First-principles data

Task: estimate the DFT-PBEsol result for hexagonal LiO (space group P63/mmc).
Answer: CBM effective mass 0.90 mₑ

Q: What does DFT-PBE give for HfSiC<sub>2</sub> (space group #160) (remark: doubtful)?
A: The CBM effective mass is 0.67 mₑ.

Q: What does DFT (LDA) give for ScInN<sub>2</sub> (space group #122)?
A: The CBM effective mass is 0.47 mₑ.

Task: estimate the DFT (r2SCAN) result for Al<sub>2</sub>AsSb (space group #115) (+1.5% biaxial strain in the (001) plane).
Answer: CBM effective mass 0.18 mₑ